[r2SCAN] Na2LiYIn2S6 (space group C2/m): heat of formation = -1.42 eV per atom
[r2SCAN] Sr3Ag2As3 (space group C2/c): heat of formation = -0.96 eV per atom
[r2SCAN] BaMg(PO4)F (space group P21/c): heat of formation = -3.15 eV per atom
[r2SCAN] CeTi7N8 (space group Fm-3m): heat of formation = -1.78 eV per atom
[r2SCAN] Zr3Pt4 (space group R-3): heat of formation = -1.16 eV per atom
[r²SCAN+rVV10] PbGa3Te4 (space group C2/m): heat of formation = -0.40 eV per atom
[r²SCAN+rVV10] Sr2Hf3Zn7 (space group R-3m): heat of formation = -0.25 eV per atom
[r²SCAN+rVV10] K3SbO (space group Cm): heat of formation = -1.08 eV per atom
[PBEsol] B3AsO6 (space group C2/c): heat of formation = -2.10 eV per atom
[r²SCAN+rVV10] Pb4MgO5 (space group I-4): heat of formation = -1.37 eV per atom
[r2SCAN] Sc2NbSi2 (space group P4/mbm): heat of formation = -0.72 eV per atom
[r2SCAN] Ba2Pd6Si (space group R-3m): heat of formation = -0.62 eV per atom
[r²SCAN+rVV10] SrPbW2O8 (space group I-4): heat of formation = -2.52 eV per atom
[HSE06] Lu4Sn3O12 (space group P-1): heat of formation = -2.74 eV per atom
[r²SCAN+rVV10] LaBi6SbS12 (space group P21/m): heat of formation = -0.68 eV per atom
[r2SCAN] Li3In17N18 (space group Pm): heat of formation = -0.13 eV per atom
[r2SCAN] HfTaB2C (space group R-3m): heat of formation = -0.90 eV per atom
[r2SCAN] HfB2O5 (space group C2/c): heat of formation = -3.02 eV per atom
[r2SCAN] Lu15In4NbN20 (space group R3m): heat of formation = -1.59 eV per atom
[r2SCAN] Gd15TiSi8O40 (space group P1): heat of formation = -3.53 eV per atom
[r2SCAN] Ga15RhON15 (space group Cm): heat of formation = -0.59 eV per atom
[r²SCAN+rVV10] AsS3 (space group I213): heat of formation = -0.05 eV per atom
[r²SCAN+rVV10] Rb2Sr2Nb3O10 (space group I4/mmm): heat of formation = -3.01 eV per atom
[r2SCAN] Mo6Ni3GeN2 (space group C2): heat of formation = -0.24 eV per atom
[HSE06] SnO(SO4) (space group C2/c): heat of formation = -1.40 eV per atom
[r2SCAN] SrCa2B12O21 (space group Pm): heat of formation = -2.80 eV per atom
[rev-vdW-DF2] indium(II) sulfide (space group C2/m): heat of formation = -0.51 eV per atom; vs experimental value: InS (Pnnm): formation enthalpy = -33.6 kcal/mol (298 K, combustion calorimetry)
[PBEsol] Cu4In3Ga5 (space group P4/mbm): heat of formation = 0.06 eV per atom
[r2SCAN] NaCaCuSi (space group Pmn21): heat of formation = -0.15 eV per atom
[r2SCAN] Hf11N12 (space group P-3m1): heat of formation = -1.82 eV per atom
[r2SCAN] Ca8Ga15AlO32 (space group Pm): heat of formation = -2.50 eV per atom
[r2SCAN] Nb3Mo2Ge3C (space group P63/mcm): heat of formation = -0.44 eV per atom